First-principles data

| formula | system | functional | remark | harmonic vibrational wavenumber ν̃ [cm^-1] |
|---|---|---|---|---|
| (101) surface of α-cristobalite SiO2 with 4.9 Q³ silanols/nm² | band of the bend of HfH bonded to two Cl and two O (mixed with the motion of the slab's own bonds; Si-O stretch of OH bonded to Hf and Si; one mode per cell) at the reacting site after the step O-HfCl3* + H2 → O-HfHCl2* + HCl (earlier: HfCl4 binds at O-H and loses Cl as HCl), simulation cell of 1.6 nm² | HSE06-D3(BJ) | such values missed their lab check in r2SCAN+rVV10; the product may have lower forms; less sure, as it couples to atoms that were held | 757 |